Within rev-vdW-DF2, SiHCl<sub>3</sub> at Si-terminated WSi<sub>2</sub>(112) (tetragonal polymorph) precovered by 4.8 CH<sub>3</sub> per nm² (slab area 1.24 × 10⁻¹⁴ cm² per cell) is found to have a longest chlorine-silicon bond length in the adsorbate of 2.05 Å and a silicon–hydrogen bond length in the adsorbate of 1.48 Å.